With GLLB-SC, we obtain for Mo$_2$S$_3$Te (#156) ((0001) biaxial strain, ε = -3%) (remark: doubtful) a hole mass (harmonic mean over directions) of 1.066 m_e.

With PBE+D3(BJ), we obtain for zinc monoxide ((0001) biaxial strain, ε = -0.75%) an energy relative to the unstrained cell of 1.060 meV/atom and a mean in-plane stress, positive in tension of -1.596 GPa.

Calculations on MnWF$_6$ (#148) (biaxially strained by +1.6% in the (0001) plane, cell otherwise fixed) with PW91 yield a density of states within about 0.2 eV of the Fermi level of 0.820 states/eV per atom, a spin polarisation near the Fermi level of -100 % and a largest spin moment on one atom of 4.569 μB.

With RPBE, we obtain for Fe3Co6InAl2 (Immm) a density of states within about 0.4 eV of the Fermi level of 0.415 states/eV per atom, a spin polarisation near the Fermi level of 0.94 % and a largest spin moment on one atom of 2.826 μB.

Calculations on SnSrTi$_2$O$_6$ (#225) with PBEsol yield a calculated band gap of 1.41 eV.

Calculations on Ga$_2$InN$_3$ (#12) with SevenNet-0 (machine-learned potential) yield a volume of 11.2 Å³/atom.

Calculations on HfTi$_2$SiO$_8$ (#6) (-1.5% uniaxial strain parallel to [010]) with r²SCAN yield a longest distance from Si to its first shell of neighbours of 1.874 Å and a mean transverse strain of 0.461 %.

With PET-OMat-S (machine-learned potential), we obtain for Mn$_3$WP$_2$As$_2$ (#6) (remark: without LO-TO splitting) a highest zone-center phonon of 355 cm-1.

With PBE+D3(BJ), we obtain for MoReSn2S8 (P3m1) (+1.2% uniaxial strain along [11-20]) a calculated band gap of 0.00 eV.

Calculations on TaSiGe (#22) with PBEsol yield a density of states within about 0.2 eV of the Fermi level of 0.356 states/eV per atom.

With PBEsol, we obtain for diiron carbide (#58) (biaxially strained by +3% in the (100) plane, cell otherwise fixed) a mean distance to the nearest neighbour of 1.937 Å, a shortest distance from C to its first shell of neighbours of 1.937 Å and a longest distance from C to its first shell of neighbours of 1.960 Å.

Calculations on Sn$_3$GeO$_8$ (#12) with PBE yield a lattice constant a of 9.440 Å, a lattice constant b of 6.328 Å, a lattice constant c of 4.767 Å, a density of 6.494 g/cm³, a mean distance to the nearest neighbour of 1.990 Å and a β of the conventional cell of 90.23 °.